Simulation summary

Ag2CuSn (#25), +1% strain along the [001] axis, no transverse cell relaxation / DFT (r2SCAN) / theoretical band gap 0.00 eV
rutile TiO2 (P42/mnm), +0.5% biaxial strain in the (001) plane / MACE-MPA-0 (machine-learned potential) / lowest optical phonon at the zone centre (negative if imaginary) -116.0 cm⁻¹
InGaAl2N4 (#111), +2% axial strain in the [100] direction / DFT (PBE) / volume 12.2 Å³ per atom
FeNi6Al (#123) / DFT (PBE) / volume 11.2 Å³ per atom